DFT results

When the substitutional Ru-S pair (both on Mo sites) in molybdenum (space group Im-3m, No. 229) (108-site supercell) is calculated with RPBE on rescaled r2SCAN geometries (remark: not checked against measurements; only an order of magnitude, with no vibrational entropy), the log₁₀ K_pair at 100 °C (dilute-limit equilibrium ratio of pair concentration to the product of isolated-solute concentrations, all per host atom) is 5.0 and the log₁₀ K_pair at 400 °C (dilute-limit equilibrium ratio of pair concentration to the product of isolated-solute concentrations, all per host atom) is 3.2.